CdSbS2Br (C2/m) by HSE06@PBE → calculated band gap 2.3 eV
Ge2WCrTe6 (R3) by PBE+D3(BJ) → calculated band gap 0.0 eV
Li2PdO2(010) surface (Immm), 5.7 Å thick by HSE06@PBE → calculated band gap 2.9 eV
InGa5Te6 (Cm), sheet, 1 layer by PBE0@PBE → calculated band gap 2.8 eV